{"formula": "Mg2Zn2S3Se", "sg": "R3m", "case": "Ga_Zn (next to 4 S), site fraction 1/8", "xc": "GGA-PBEsol", "substitutional energy [eV]": 1.34}
{"formula": "SrMgS2O8", "sg": "R-3", "case": "neutral V_O (4-fold site), 48 atoms/cell", "xc": "PBE0-1/3", "theoretical maximum gap around the Fermi energy [eV]": 8.106, "theoretical gap between the highest occupied and lowest unoccupied levels [eV]": 8.106}